According to r2SCAN+rVV10, monoclinic La6SbAs2S3 (C2/m) has a real part of the dielectric constant at a wavelength of 633 nm of 6.4 and an optical dielectric constant (imaginary part, 633 nm) of 3.0.
At the r2SCAN meta-GGA level, tetragonal Ni2Rh2AsP (P4mm) shows a Bader volume averaged over Ni sites of 9.7 Å3, a Bader volume averaged over Rh sites of 14.7 Å3, a Bader volume averaged over As sites of 13.7 Å3 and a Bader volume averaged over P sites of 12.2 Å3.